Computed values

Formula, Case, Method, Remark, Arrhenius activation energy for reaction from the adsorbed state (250 °C) [eV], log10(k/s⁻¹) from the adsorbed state at 250 °C, log10(k_rev/s⁻¹) at 250 °C, log10 of the probability of reaction per gas-surface collision at 250 °C
amorphous SiO₂ surface with an OH density of 4.1 nm⁻², "reaction [C2H2O2]H* + RuO4 → [C2H2O2]ORuO2(OH)* at a full inhibitor layer of acetic acid (bound by AcOH + OH* → C2H3O2* + H2O; 3.4 per nm²), less one molecule per cell,, in-plane cell area 1.45 nm², pressure of the gas 10 Pa", transition-state theory on optB88-vdW//r2SCAN+rVV10, not checked against measurements; one patch of a glass that a learned potential made; the slab has a lower form; with estimated vibrations, 1.21, -0.6, -4.1, -11.7